| crystal | symmetry | system | theory | remark | highest phonon wavenumber at q = 0 (without LO–TO splitting) [cm-1] |
|---|---|---|---|---|---|
| trigonal Hg6S5Se | P3m1 | - | Stillinger-Weber (force field) | without LO-TO splitting | 347 |
| orthorhombic Eu-Pd-Pt-Ag compound EuPd2Pt2Ag | Imm2 | - | GGA-PBEsol | without LO-TO splitting | 275 |
| fergusonite lutetium niobate | - | - | r²SCAN | without LO-TO splitting | 812 |
| Au5Sn | R32 | at 20 GPa | vdW-DF-cx | without LO-TO splitting | 205 |
| LaPt2Al2 | I4/mmm | - | MACE-MPA-0 (machine-learned potential) | without LO-TO splitting | 300 |
| monoclinic ordered Mg0.75Zn0.25Se0.25Te0.75 | Cm | - | r²SCAN | without LO-TO splitting | 290 |
| 1T-hafnium diselenide | P-3m1 | at 2 GPa | r²SCAN+D3(BJ) | without LO-TO splitting | 228 |
| hexagonal Ni-Sn compound NiSn | P63/mmc | - | optB88-vdW | without LO-TO splitting | 239 |
| orthorhombic scandium indium zirconium carbide ScInZr2C4 | Cmmm | - | MACE-MPA-0 (machine-learned potential) | without LO-TO splitting | 584 |
| tetragonal Sr3AlO4F | I4/mcm | - | r²SCAN+D3(BJ)-ATM | without LO-TO splitting | 753 |
| orthorhombic ordered Ga0.5Al0.5As0.5Sb0.5 | Pmc21 | biaxial ε_∥ = +0.5%, (100) plane | HSE | without LO-TO splitting | 352 |
| cubic cesium sodium calcium fluoride Cs2NaCaF6 | Fm-3m | at 6 GPa | optB88-vdW | without LO-TO splitting | 468 |